We ran an optimally tuned hybrid (PBE-based) on InPS4 (I-4) and found that its tuned SR EXX fraction is 29.4 % and its second central moment of the Wannier function used in the tuning procedure is 1.99 Å².

We ran an optimally tuned hybrid (PBE-based) on Ta2O5 (C2) and found that its tuned SR EXX fraction is 22.0 % and its second central moment of the Wannier function used in the tuning procedure is 1.14 Å².